Computed values

We ran DFT (r2SCAN) on Ta3W2Mo (P4/mmm) and found that its mean Bader basin volume (Ta) is 14.9 Å³, its mean Bader basin volume (W) is 19.0 Å³ and its mean Bader basin volume (Mo) is 17.6 Å³. We ran DFT (r2SCAN) on half-Heusler TiPdSn and found that its mean Bader basin volume (Ti) is 11.7 Å³, its mean Bader basin volume (Pd) is 23.2 Å³ and its mean Bader basin volume (Sn) is 23.8 Å³. We ran DFT (r2SCAN) on Ca2Ni4InSb3 (P-4m2) and found that its mean Bader basin volume (Ca) is 14.1 Å³, its mean Bader basin volume (Ni) is 16.5 Å³, its mean Bader basin volume (In) is 21.1 Å³ and its mean Bader basin volume (Sb) is 26.4 Å³. When Sr2Rh2As (C2/c) is calculated with DFT (r2SCAN), the mean Bader basin volume (Sr) is 19.3 Å³, the mean Bader basin volume (Rh) is 25.2 Å³ and the mean Bader basin volume (As) is 24.3 Å³. We ran r2SCAN+rVV10 on KCrSnSe4 (Pm) and found that its mean Bader basin volume (K) is 22.2 Å³, its mean Bader basin volume (Cr) is 10.8 Å³, its mean Bader basin volume (Sn) is 16.4 Å³ and its mean Bader basin volume (Se) is 33.4 Å³. When Tc5Si3 (I4/mcm) is calculated with DFT (r2SCAN), the mean Bader basin volume (Tc) is 14.6 Å³ and the mean Bader basin volume (Si) is 11.1 Å³. When ScIr4Zn8 (I4/mmm) is calculated with DFT (r2SCAN), the mean Bader basin volume (Sc) is 11.9 Å³, the mean Bader basin volume (Ir) is 20.5 Å³ and the mean Bader basin volume (Zn) is 13.1 Å³. We ran DFT (r2SCAN) on Ag7Au5 (C2/m) and found that its mean Bader basin volume (Ag) is 16.3 Å³ and its mean Bader basin volume (Au) is 19.3 Å³. When Li4FeH6 (Im-3m) is calculated with DFT (r2SCAN), the mean Bader basin volume (Li) is 3.6 Å³, the mean Bader basin volume (Fe) is 11.9 Å³ and the mean Bader basin volume (H) is 11.3 Å³. When FrLaHgS3 (Cmcm) is calculated with r2SCAN+rVV10, the mean Bader basin volume (Fr) is 42.1 Å³, the mean Bader basin volume (La) is 20.9 Å³, the mean Bader basin volume (Hg) is 23.4 Å³ and the mean Bader basin volume (S) is 33.0 Å³. When Sc4PtGeO (Cmcm) is calculated with DFT (r2SCAN), the mean Bader basin volume (Sc) is 11.3 Å³, the mean Bader basin volume (Pt) is 35.6 Å³, the mean Bader basin volume (Ge) is 32.8 Å³ and the mean Bader basin volume (O) is 11.6 Å³. We ran DFT (r2SCAN) on Sc6Ni5Ge (Immm) and found that its mean Bader basin volume (Sc) is 10.9 Å³, its mean Bader basin volume (Ni) is 20.6 Å³ and its mean Bader basin volume (Ge) is 24.4 Å³. When CoSnF6 (R-3) is calculated with r2SCAN+U, the mean Bader basin volume (Co) is 9.1 Å³, the mean Bader basin volume (Sn) is 9.2 Å³ and the mean Bader basin volume (F) is 14.8 Å³. We ran DFT (r2SCAN) on LiPbRhF6 (P-31c) and found that its mean Bader basin volume (Li) is 3.0 Å³, its mean Bader basin volume (Pb) is 22.2 Å³, its mean Bader basin volume (Rh) is 12.0 Å³ and its mean Bader basin volume (F) is 14.9 Å³. We ran r2SCAN+rVV10 on Cs2Sn2Se3 (P-1) and found that its mean Bader basin volume (Cs) is 39.8 Å³, its mean Bader basin volume (Sn) is 33.7 Å³ and its mean Bader basin volume (Se) is 38.9 Å³. We ran DFT (r2SCAN) on HfPtAl (P-62m) and found that its mean Bader basin volume (Hf) is 13.7 Å³, its mean Bader basin volume (Pt) is 31.2 Å³ and its mean Bader basin volume (Al) is 7.3 Å³. When CaNb2F12 (C2) is calculated with r2SCAN+rVV10, the mean Bader basin volume (Ca) is 11.9 Å³, the mean Bader basin volume (Nb) is 8.6 Å³ and the mean Bader basin volume (F) is 15.2 Å³. We ran DFT (r2SCAN) on KCdRhF6 (Imma) and found that its mean Bader basin volume (K) is 24.7 Å³, its mean Bader basin volume (Cd) is 14.5 Å³, its mean Bader basin volume (Rh) is 12.2 Å³ and its mean Bader basin volume (F) is 15.9 Å³. We ran DFT (r2SCAN) on Y3Au2Ga3 (Cmcm) and found that its mean Bader basin volume (Y) is 16.4 Å³, its mean Bader basin volume (Au) is 27.9 Å³ and its mean Bader basin volume (Ga) is 22.1 Å³. We ran DFT (r2SCAN) on HoWC2 (Pnma) and found that its mean Bader basin volume (Ho) is 13.3 Å³, its mean Bader basin volume (W) is 12.8 Å³ and its mean Bader basin volume (C) is 12.6 Å³. When Sr2Pd2Ga3 (C2/m) is calculated with DFT (r2SCAN), the mean Bader basin volume (Sr) is 20.4 Å³, the mean Bader basin volume (Pd) is 24.3 Å³ and the mean Bader basin volume (Ga) is 21.7 Å³. When MgPt2Al2 (Pmmn) is calculated with DFT (r2SCAN), the mean Bader basin volume (Mg) is 5.4 Å³, the mean Bader basin volume (Pt) is 31.4 Å³ and the mean Bader basin volume (Al) is 7.3 Å³. When Y2RhGe3 (Pmm2) is calculated with DFT (r2SCAN), the mean Bader basin volume (Y) is 15.8 Å³, the mean Bader basin volume (Rh) is 23.6 Å³ and the mean Bader basin volume (Ge) is 22.6 Å³. We ran r2SCAN+rVV10 on MnGaSe3 (Cmc21) and found that its mean Bader basin volume (Mn) is 11.4 Å³, its mean Bader basin volume (Ga) is 14.2 Å³ and its mean Bader basin volume (Se) is 29.5 Å³. When RbNaTl2I4 (P2/m) is calculated with r2SCAN+rVV10, the mean Bader basin volume (Rb) is 28.3 Å³, the mean Bader basin volume (Na) is 11.4 Å³, the mean Bader basin volume (Tl) is 34.4 Å³ and the mean Bader basin volume (I) is 56.2 Å³. We ran r2SCAN+rVV10 on SrLaAgSe3 (Pnma) and found that its mean Bader basin volume (Ag) is 20.0 Å³, its mean Bader basin volume (Sr) is 20.1 Å³, its mean Bader basin volume (La) is 21.4 Å³ and its mean Bader basin volume (Se) is 35.2 Å³. We ran DFT (r2SCAN) on CoNiSb4 (P2/m) and found that its mean Bader basin volume (Co) is 13.5 Å³, its mean Bader basin volume (Ni) is 14.0 Å³ and its mean Bader basin volume (Sb) is 24.1 Å³. We ran r2SCAN+U on SrLa2Mn3O9 (P-3c1) and found that its mean Bader basin volume (Sr) is 15.3 Å³, its mean Bader basin volume (La) is 17.3 Å³, its mean Bader basin volume (Mn) is 7.0 Å³ and its mean Bader basin volume (O) is 11.6 Å³. We ran DFT (r2SCAN) on MnBe12 (I4/mmm) and found that its mean Bader basin volume (Mn) is 12.8 Å³ and its mean Bader basin volume (Be) is 3.7 Å³. We ran DFT (r2SCAN) on Zr4FeRu3 (P4/mmm) and found that its mean Bader basin volume (Zr) is 13.4 Å³, its mean Bader basin volume (Fe) is 18.1 Å³ and its mean Bader basin volume (Ru) is 21.6 Å³. When Zr5FeBi3 (P-62m) is calculated with DFT (r2SCAN), the mean Bader basin volume (Zr) is 17.3 Å³, the mean Bader basin volume (Fe) is 19.2 Å³ and the mean Bader basin volume (Bi) is 30.9 Å³. We ran DFT (r2SCAN) on K4ReO5 (I4) and found that its mean Bader basin volume (K) is 19.9 Å³, its mean Bader basin volume (Re) is 11.7 Å³ and its mean Bader basin volume (O) is 17.0 Å³.